Task: estimate the HSE06 result for H-LaBO3.
Answer: calculated minimum direct energy gap 6.55 eV

Q: What does HSE06 give for orthorhombic Ca2CeO4 (Pbam, no. 55)?
A: The calculated minimum direct energy gap is 4.17 eV.

Q: What does HSE06 give for CuSi2P3 (Imm2)?
A: The calculated minimum direct energy gap is 0.26 eV.

Q: What does HSE06 give for orthorhombic SiC (Pnnm, no. 58)?
A: The calculated minimum direct energy gap is 3.75 eV.
When SiC (cubic, F-43m) is measured, the smallest direct gap is 6.0 eV (300 K).

Q: What does r2SCAN+rVV10 give for CaLaTeI3 (P21/m)?
A: The calculated minimum direct energy gap is 1.88 eV.

Q: What does HSE06 give for monoclinic Cs2LaGaS4 (C2, no. 5)?
A: The calculated minimum direct energy gap is 3.47 eV, the density ρ is 3.28 g/cm^3 and the energy relative to competing phases is 172 meV/atom.

Q: What does HSE06 give for trigonal CsAu3S2 (P-3m1, no. 164)?
A: The calculated minimum direct energy gap is 2.70 eV.

Q: What does HSE06 give for trigonal WTeSe (P-3m1, no. 164)?
A: The calculated minimum direct energy gap is 1.69 eV.